First-principles data

When a neutral Cu interstitial in GaAl2N2As (space group P1) (24-atom cell) is calculated with r2SCAN+SOC, the density of states within about 0.4 eV of the Fermi energy is 0.112 states/eV per atom.

We ran HLE17 on intermetallic Pd5Ni2 (space group I4/mmm, no. 139) and found that its net magnetic moment μ is 0.37 Bohr magnetons per atom.

When the (110) surface of TaNbW2 (space group Fm-3m) (9.1 Å film) is calculated with DFT (r2SCAN), the work function Φ is 4.78 eV.

When a neutral Vac(Se) center (site 10 of 10) in Hf2Zr2TiSe10 (hafnium zirconium titanium selenide) (space group P3m1, no. 156) (supercell size: 45 atoms, reference: pure elements) is calculated with rVV10, the formation energy E_f is 3.48 eV.